Y₂HfO₅ (Cmcm) was studied in the Bethe-Salpeter equation for an X-ray absorption spectrum (on r2SCAN's bands) (remark: at one of O's 3 sites), where its O K-edge XANES first-peak cross section (BSE) equals 2.94 Mb.
Within the Bethe-Salpeter equation for an X-ray absorption spectrum (on r2SCAN's bands), LuTa₃O₉ (P2₁/m) (remark: at one of O's 6 sites) is found to have an O K-edge XANES first-peak cross section (BSE) of 1.93 Mb.
Ba₂BiNbO₆ (R3̄) was studied in the Bethe-Salpeter equation for an X-ray absorption spectrum (on r2SCAN's bands), where its O K-edge XANES first-peak cross section (BSE) equals 1.40 Mb.
orthorhombic LaInO₃ was studied in the Bethe-Salpeter equation for an X-ray absorption spectrum (on r2SCAN's bands) (remark: at one of O's 2 sites), where its O K-edge XANES first-peak cross section (BSE) equals 1.94 Mb.
BaLa₂PdO₅ (P4/mbm) was studied in the Bethe-Salpeter equation for an X-ray absorption spectrum (on r2SCAN's bands) (remark: at one of O's 2 sites), where its O K-edge XANES first-peak cross section (BSE) equals 1.42 Mb.
Within the Bethe-Salpeter equation for an X-ray absorption spectrum (on r2SCAN's bands), Sr₃ZnPtO₆ (R3̄c) is found to have an O K-edge XANES first-peak cross section (BSE) of 2.08 Mb.
Within the Bethe-Salpeter equation for an X-ray absorption spectrum (on r2SCAN's bands), BaCaZr₂O₆ (I4mm) (remark: at one of O's 2 sites) is found to have an O K-edge XANES first-peak cross section (BSE) of 2.26 Mb.
ZnH2Se2O8 (P21/c) was studied in the Bethe-Salpeter equation for an X-ray absorption spectrum (on r2SCAN's bands) (remark: at one of O's 4 sites), where its O K-edge XANES first-peak cross section (BSE) equals 3.18 Mb.
Within the Bethe-Salpeter equation for an X-ray absorption spectrum (on r2SCAN's bands), thortveitite-type Sc₂Si₂O₇ (remark: at one of O's 3 sites) is found to have an O K-edge XANES first-peak cross section (BSE) of 1.10 Mb.
Within the Bethe-Salpeter equation for an X-ray absorption spectrum (on r2SCAN's bands), BaSb₂O₆ (P3̄1m) is found to have an O K-edge XANES first-peak cross section (BSE) of 2.33 Mb.
Within the Bethe-Salpeter equation for an X-ray absorption spectrum (on r2SCAN's bands), monoclinic Ba₂MgSi₂O₇ is found to have an O K-edge XANES first-peak cross section (BSE) of 1.66 Mb.
Within the Bethe-Salpeter equation for an X-ray absorption spectrum (on r2SCAN's bands), Y₂O₂(O₂) (C2/m) is found to have an O K-edge XANES first-peak cross section (BSE) of 1.75 Mb.